DFT results

[r2SCAN + transition-state theory with r2SCAN vibrations] Pd₂Al₃ in P3̄m1, #164, at stoichiometry (remark: this method missed its lab check on diffusion in compounds; a lower path may exist): Arrhenius activation energy of the c-axis mass-transport diffusion coefficient of complete formula units (not a tracer coefficient) at 300 °C = 3.51 eV, log10 Dc of whole formula units (Dc in cm²/s, net transport along c, not tracer) at 100 °C = -46.9, log10 Dc of whole formula units (Dc in cm²/s, net transport along c, not tracer) at 300 °C = -30.3, log10 Dc of whole formula units (Dc in cm²/s, net transport along c, not tracer) at 400 °C = -25.8, c-axis Arrhenius prefactor of the net-transport diffusivity of formula units, non-tracer = 4 cm²/s, activation volume of the effective mass-transport diffusion coefficient of complete formula units, non-tracer, ∥ c = 0.95 atomic volumes
[PBEsol ΔSCF on r2SCAN+rVV10 geometries] non-crystalline InGaZnO₄ carrying 6.9 OH per nm² of surface, surface Ga atom (bonded to 5 O; 1.8 Å below the surface's top heavy atom) (remark: its lab check passed, but had no case like this; one small patch, and a learned potential made the glass; the surface is metastable, as it has a lower form; its calibration, in a metal, may not carry over): vacuum-referenced Ga 2p3/2 core-level binding energy calibrated against one experimental peak = 1122.04 eV